Simulation summary

Formula, Space group, Method, Result
Cs2AgCdCl5, Cmc21, r²SCAN+rVV10, mean Bader charge (Cs) 0.86 e; mean Bader charge (Ag) 0.55 e; mean Bader charge (Cd) 1.22 e; mean Bader charge (Cl) -0.70 e
RuAgBa2O6, Pmmn, r²SCAN, mean Bader charge (Ag) 0.98 e; mean Bader charge (Ba) 1.62 e; mean Bader charge (Ru) 2.21 e; mean Bader charge (O) -1.07 e
Ba2Mg2As3, C2/m, r²SCAN+rVV10, mean Bader charge (Ba) 1.32 e; mean Bader charge (Mg) 1.57 e; mean Bader charge (As) -1.92 e
half-Heusler SnInLi, -, r²SCAN, mean Bader charge (Li) 0.88 e; mean Bader charge (In) -0.38 e; mean Bader charge (Sn) -0.51 e
Zn2Fe3VO8, C2/m, r²SCAN+U, mean Bader charge (Zn) 1.35 e; mean Bader charge (Fe) 1.91 e; mean Bader charge (V) 1.97 e; mean Bader charge (O) -1.30 e
LiRhC2O6, R-3, r²SCAN, mean Bader charge (Li) 0.92 e; mean Bader charge (Rh) 1.49 e; mean Bader charge (C) 2.37 e; mean Bader charge (O) -1.19 e
SnTi2S, R3m, r²SCAN, mean Bader charge (Ti) 1.29 e; mean Bader charge (Sn) -0.90 e; mean Bader charge (S) -1.68 e
Hg3Sb2At2, P-1, r²SCAN+rVV10, mean Bader charge (Hg) 0.05 e; mean Bader charge (Sb) 0.20 e; mean Bader charge (At) -0.27 e